Computed values

| Compound | Case | Functional | Remark | Result |
|---|---|---|---|---|
| Si(100)-(2×1)-H phase with all dimers doubly occupied as H–Si–Si–H | band of the antisymmetric C-H stretch of CH3 bonded to O (the lower in wavenumber of 2 such; 2 modes per cell) at the reacting site after the step Si-H* + Si(nPr)(OMe)3 → Si-Si(nPr)(OMe)2* + MeOH, 1.2 nm² cell | PBEsol | the product may have lower forms | average length of the bonds undergoing the stretching vibration 1.107 Å |
| β-Si3N4(0001) with NH2 and NH coverages of 6.0 and 6.0 nm⁻² | band of the antisymmetric Si-N stretch of NH bonded to two Si (one mode per cell) at the reacting site after the step N-H* + SiH2I2 → N-SiH2I* + HI, 1.5 nm² cell | rev-vdW-DF2 | the product may have lower forms | average length of the bonds undergoing the stretching vibration 1.711 Å |
| hydroxylated α-Al2O3(0001), with 15.3 bridging OH per nm² | band of the O-H stretch of hydrogen-bonded OH bonded to two Al (one mode per cell) at the reacting site after the step O-H* + O-HfCl3* → (O)2HfCl2* + HCl (earlier: HfCl4 binds at O-H and loses Cl as HCl), 1.4 nm² cell | r2SCAN+rVV10 | the product may have lower forms | average length of the bonds undergoing the stretching vibration 0.969 Å; Cartesian spring constant between the bonded atoms along the internuclear axis 45.6 eV/Å²; H-bond length d(H···O) 2.12 Å |
| Ge(100)-(2×1), with one OH and one H on each dimer, and every OH on the same side of the row | band of the C-C stretch of CH3 bonded to C (mixed with the N-C stretch of CH3 bonded to N; the higher in wavenumber of 2 such; one mode per cell) at the reacting site after the step O-H* + Hf(NEtMe)4 → O-Hf(NEtMe)3* + HNEtMe, 1.3 nm² cell | r2SCAN+rVV10 | the product may have lower forms | average length of the bonds undergoing the stretching vibration 1.515 Å; Cartesian spring constant between the bonded atoms along the internuclear axis 19.4 eV/Å²; fraction of the band's vibrational character from the assigned motion 37 % |
| clean Si0.75Ge0.25(001)-2×1 | band of the Si-H stretch of SiH bonded to Ge and two Si (one mode per cell) at the reacting site after the step GeH4(g) → GeH3* + H* (at the two atoms of one dimer (bare Si and bare Si)), 2.4 nm² cell | r2SCAN+rVV10 | the product may have lower forms | average length of the bonds undergoing the stretching vibration 1.493 Å; Cartesian spring constant between the bonded atoms along the internuclear axis 16.1 eV/Å² |
| hydroxylated α-cristobalite SiO2(101) (single silanols, 4.9 OH/nm²) | band of the Si-O stretch of OH bonded to Si (mixed with the motion of the slab's own bonds; the lower in wavenumber of 2 such; one mode per cell) at the reacting site after the step O-H* + SiMe2(NMe2)2 → O-SiMe2(NMe2)* + HNMe2, 1.6 nm² cell | r2SCAN+rVV10 | the product may have lower forms | average length of the bonds undergoing the stretching vibration 1.632 Å; Cartesian spring constant between the bonded atoms along the internuclear axis 25.5 eV/Å²; fraction of the band's vibrational character from the assigned motion 78 % |
| bare AlN(10-10) | band of the Al-O stretch of O bonded to Al and Mo (mixed with the Mo-O stretch of O bonded to Al and Mo; motion of the slab's own bonds; one mode per cell) at the reacting site after the step MoO2Cl2 → MoO2Cl* + Cl*, 0.9 nm² cell | PBEsol | the product may have lower forms | average length of the bonds undergoing the stretching vibration 1.769 Å |
| clean Si0.25Ge0.75(001)-2×1 | band of the symmetric Si-H stretch of SiH2 bonded to two Si (one mode per cell) at the reacting site after the step Si2H6(g) → Si2H5* + H* (at the two atoms of one dimer (bare Si and bare Si)), 2.5 nm² cell | rev-vdW-DF2 | the product may have lower forms | average length of the bonds undergoing the stretching vibration 1.501 Å |
| Pt(111), with a quarter layer of O in fcc hollows (2×2) | band of the antisymmetric Pt-O stretch of O bonded to three Pt (8 modes per cell), 1.1 nm² cell | PBEsol | - | average length of the bonds undergoing the stretching vibration 2.020 Å |
| GaN(10-10), with one OH on each top Ga and one H on each top N | band of the O-H stretch of weakly hydrogen-bonded OH bonded to Ga (6 modes per cell), 1.0 nm² cell | r2SCAN+rVV10 | - | average length of the bonds undergoing the stretching vibration 0.968 Å; Cartesian spring constant between the bonded atoms along the internuclear axis 47.6 eV/Å²; H-bond length d(H···O) 2.38 Å |
| hydroxylated monoclinic HfO2(-111), with 2.3 terminal OH and 2.3 bridging OH per nm² | band of the symmetric C-H stretch of CH3 bonded to N (2 modes per cell) at the reacting site after the step O-H* + SiMe2(NMe2)2 → O-SiMe2(NMe2)* + HNMe2, 1.3 nm² cell | PBEsol | the product may have lower forms | average length of the bonds undergoing the stretching vibration 1.107 Å |
| clean (110) surface of molybdenum | band of the Ti-Cl stretch of Cl bonded to Mo and Ti (one mode per cell) at the reacting site after the step TiCl4 → TiCl3* + Cl*, 1.1 nm² cell | r2SCAN+rVV10 | the product may have lower forms | average length of the bonds undergoing the stretching vibration 2.316 Å; Cartesian spring constant between the bonded atoms along the internuclear axis 7.9 eV/Å²; fraction of the band's vibrational character from the assigned motion 75 % |
| H-passivated Si0.5Ge0.5(100)-2×1 surface with one H atom per dimer atom | band of the Ge-H stretch of GeH bonded to two Ge and Si (one mode per cell), 1.2 nm² cell | rev-vdW-DF2 | one random arrangement of the alloy | average length of the bonds undergoing the stretching vibration 1.556 Å |